* the reaction Mo(EtCp)2* + H* → Mo(EtCp)* + EtCpH* on Mo(110), EtCpH: 1-ethylcyclopentadiene: r2SCAN+rVV10//rev-vdW-DF2 (remark: this method puts whole depositions too far uphill) ΔE_rxn (species adsorbed separately) 0.75 eV
* bare Ru(0001), reaction MoO2Cl2 → MoO2Cl2* (between the inhibitors) at a full inhibitor layer of bis(dimethylamino)dimethylsilane (bound by SiMe2(NMe2)2 → SiC6H17N2* + ½ H2; 1.9 per nm²), 1.57 nm² cell: r2SCAN+rVV10 (remark: not checked against measurements; the inhibitors move aside, over an unknown barrier) energy change of reaction from isolated reactants to adsorbed products -2.91 eV